Simulation summary

Calculations on Co(CO)3(NO) adsorbed on bare anatase TiO2(101) (coverage 0.86 per nm², intact) with r2SCAN+rVV10 yield a minimum O-Ti distance between adsorbate O and surface Ti of 2.55 angstrom and a largest Δd(Co-C) on adsorption of -0.019 angstrom.
With vdW-DF2, we obtain for acetylacetone (enol) adsorbed on TiN(111), with a full layer of O in the places of the next N (1.08 intact molecules per nm²) (remark: an idealized termination; at best metastable, as a reacted form is lower in r2SCAN+rVV10; a bond of the surface opens) a minimum O-Ti distance between adsorbate O and surface Ti of 1.95 angstrom.
Calculations on CO adsorbed on bare C54-TiSi2(001) (coverage 0.64 per nm², intact) with rev-vdW-DF2 (remark: the thin slab distorts; the surface is metastable, as it has a lower form) yield a minimum O-Ti distance between adsorbate O and surface Ti of 1.97 angstrom.
With rev-vdW-DF2, we obtain for CH3COOH on the clean Ti(0001) surface (0.84 intact molecules per nm²) (remark: the program warned about an electronic state; at best metastable, as a reacted form is lower in r2SCAN+rVV10) a minimum O-Ti distance between adsorbate O and surface Ti of 2.03 angstrom.